Calculated properties

We ran r2SCAN+rVV10 on triclinic C12H22N2O2S2 (P-1, triclinic) and found that its C a-axis RMS displacement at 298 K is 0.158 Å, its √⟨u_b²⟩ of C at 298 K is 0.179 Å, its root mean square atomic displacement (C, ∥ c, 298 K) is 0.149 Å, its H a-axis RMS displacement at 298 K is 0.223 Å, its √⟨u_b²⟩ of H at 298 K is 0.247 Å and its root mean square atomic displacement (H, ∥ c, 298 K) is 0.222 Å.